| crystal | symmetry | case | method | remark | result |
|---|---|---|---|---|---|
| amorphous InGaZnO4 of low density (5.24 g/cm³) | - | O atom (bonded to 2 In and 2 Zn; 3.17 Å from the defect) at an O vacancy holding one H (charge -1; as H on metal; the missing O was bonded to 2 Ga and 1 Zn; nearest metals Ga at 1.4 Å, Ga at 1.4 Å, Zn at 1.9 Å, Ga at 3.8 Å and In at 3.8 Å) | DFT-r2SCAN | not checked against measurements; a learned potential made the glass; metals trap two of the electrons, and in HSE06 such forms are almost never as stable as charge +1; without the cell's charged background, about 0.2 eV higher per unit of positive charge; with the core hole its sign may differ | initial-state chemical shift of the O 1s binding energy from its mean in the defect-free film -0.08 eV; O 1s binding energy shift without final-state effects, relative to the same atom in the absence of the defect -0.08 eV |
| clean Ru(0001) | - | tetrakis(dimethylamido)hafnium adsorbed on a full inhibitor layer of aniline (bound by aniline → C6H6N* + ½ H2; 1.9 per nm²), 1.57 nm² cell, gas at 10 Pa | transition-state theory on optB88-vdW//r2SCAN+rVV10 | not checked against measurements; with estimated vibrations | common logarithm of the fraction of sites occupied by the intact molecule at equilibrium at 250 °C, disregarding reactions -7.2 |
| low quartz (SiO2) | - | C substituting for O, net spin 2 μB at charge 0 and 1 μB at charge -1 | DD-r2SCAN | from an extrapolated curve; such barriers missed their lab check, and real ones can be far lower | classical electron-capture energy barrier from the crossing of the configuration-coordinate curves, initial charge 0 0.98 eV |
| S⁻ + N channel in DEA to gaseous NS | - | - | B2GP-PLYP-D3(BJ)//ωB97X-D3(BJ) | not checked against measurements | thermochemical threshold at 0 K 2.65 eV |
| F at an interstitial site in amorphous In-Ga-Zn oxide (In:Ga:Zn = 3:1:1 at. ratio) | - | at a site where it rests at charge -1 as a fluoride ion, with F bonded to In at 2.20 Å, In at 2.26 Å, Fermi level at the conduction band minimum, against ½F2 | HSE06 (relaxed in HSE06) | a learned potential made the glass; not checked against measurements; one site in one model | defect formation energy E^f[X^q] for q = -1 -3.40 eV |
| layered hexagonal phase of AlN containing magnesium at 25% and tantalum at 12.5% of the cation sites, constrained to stay flat | - | clamped to the wurtzite phase's (0001) plane at +1% biaxial strain, one quasi-random Al30Mg12Ta6N48 cell | DFT (LDA) | not checked against measurements | relative energy (wurtzite film = 0) 125.8 meV per formula unit |
| cubic Al3Sc | No. 221 | disorder due to antisite defects, long-range order parameter 0.74, where 1 is ordered and 0 random, atoms at rest, averaged over directions | r2SCAN + Kubo-Greenwood on PBEsol geometries | not checked against measurements | electrical resistivity in the T → 0 limit 88.1 μΩ·cm |
| AlN (wurtzite), Zn content 8.33% and Hf content 8.33% of cation sites | - | (0001) film at 0% biaxial strain, one quasi-random Al40Zn4Hf4N48 cell, single domain | r2SCAN+rVV10 | - | frozen-ion piezoelectric constant e33 -0.51 C m⁻²; internal-strain term of e33 2.27 C m⁻²; clamped-ion elastic stiffness C33 442 GPa |
| amorphous oxide with a metal composition of In:Ga:Zn = 1:2:1 | - | Ga atom (bonded to 5 O; 2.98 Å from the defect) at interstitial H (charge -1; as a hydroxyl; nearest metals Zn at 2.3 Å, Ga at 2.4 Å, Zn at 2.9 Å, In at 2.9 Å and Ga at 3.0 Å) | LAK on r2SCAN geometries | such values missed their lab check; a learned potential made the glass; metals trap two of the electrons, and in HSE06 such forms are almost never as stable as charge +1; includes a lasting rearrangement of the glass | ⁷¹Ga C_Q -11.6 MHz |
| asymmetric 43.2° grain boundary (5 -8 4)/(-10 -2 1) (Σ35) in fcc Ir | - | - | r2SCAN + Landauer transport | this method missed its lab check; a form of nearly equal energy has another resistance | areal resistance 0.639 fΩ m²; ⟨R⟩ for electrons impinging from the (5 -8 4) grain 55.5 %; ⟨R⟩ for electrons impinging from the (-10 -2 1) grain 56.8 %; Landauer conductance divided by cross-sectional area 0.8785 ×10¹⁵ S/m² |
| freestanding ZrO2 membrane with (-101) faces and 16 cation layers, derived from the monoclinic P21/c polymorph | - | bare | r2SCAN+rVV10 | not checked against measurements | average net cation charge from Bader analysis in cation layer 7 from the surface, mean of both surfaces 2.67 e; average net cation charge from Bader analysis in cation layer 8 from the surface, mean of both surfaces 2.67 e |
| a shorted capacitor of wurtzite Al0.67Sc0.33N (0001) between Ti-ended TiN(111) electrodes | - | 8 cation planes thick, ordered alloy with zigzag chains of the rarer cation, rock-salt TiN strained to fit the film, abrupt single-domain model, with 1/3 N removed for each outermost cation at its top interface, polarized away from the top interface | r2SCAN+rVV10 | not checked against measurements; the electrode is strained by up to 5.6% | internal electric field along the film normal (positive along the polarization) 7.9 MV/cm |